First-principles data

DFT-HSE06 gives the (110) surface of MoNiCu2 in P4mm (7.3 Å film) a calculated bandgap of 0.00 eV.
HSEsol predicts that the Au-In-Bi compound AuInBi in C2/m has a calculated bandgap of 0.00 eV.
DFT-HSE06 gives the K-Cd-Bi compound KCdBi in P4/nmm a calculated bandgap of 0.00 eV.
DFT-HSE06 predicts that the (001) surface plane of titanium arsenide Ti2As in Pnma (12.2 Å film) has a calculated bandgap of 0.00 eV.
DFT-PBEsol gives ordered Mg0.25Cd0.75O in Pmmm a calculated bandgap of 0.00 eV.
HISS predicts that α-PbO2-type GeO2 has a calculated bandgap of 5.64 eV. Experimentally, GeO2 (rutile, P42/mnm) has a band gap of 4.68 eV.
DFT-HSE06 predicts that MnCo5Ga2 in I4/mmm has a calculated bandgap of 0.00 eV.
DFT-HSE06 gives the (001) surface plane of lanthanum chromium fluoride LaCrF6 in Fm-3m (12.6 Å film) a calculated bandgap of 4.85 eV.
DFT-HSE06 gives Fe5SbAs3 in Imm2 a calculated bandgap of 0.00 eV.
r2SCAN+rVV10 predicts that the (010) surface of Mg2CdZnO4 in Cm (5.0 Å film) has a calculated bandgap of 2.19 eV.
DFT-HSE06 gives the (100) surface plane of Hf-Al compound Hf3Al2 in P42/mnm (15.0 Å film) a calculated bandgap of 0.00 eV.
r2SCAN+rVV10+SOC gives the (111) surface plane of vacancy-ordered double perovskite Cs2HfBr6 (6.2 Å film) a calculated bandgap of 3.70 eV.